DFT-r2SCAN run on SrCu4Si3 in P4/mmm, spin-orbit: if heavy finished: logarithmic moment ω_log of the Eliashberg spectral function at the r2SCAN level, after any spin-orbit correction = 17.7 meV, clean-limit λL (r2SCAN, SOC-corrected where applicable) = 39 nm, ξ_clean (r²SCAN, incl. spin-orbit coupling correction, if any) = 4338 nm, λ⟨ω²⟩ = 227.9 meV²